Calculated properties

When the reaction BHOC(CF3)(CHC(CF3)(O))* → BOC(CF3)(CHC(CF3)(O))* + H* on Cu(111) is calculated with harmonic transition-state theory on RPBE//rev-vdW-DF2, the log10 of the forward rate constant in s⁻¹ at 200 °C is 13.0, the log10 of the forward rate constant in s⁻¹ at 300 °C is 13.1, the log10 of the forward rate constant in s⁻¹ at 400 °C is 13.1 and the log₁₀(k_−1/s⁻¹), reverse step, per site with θ = 1 for each reacting adsorbate, T = 300 °C is 5.3.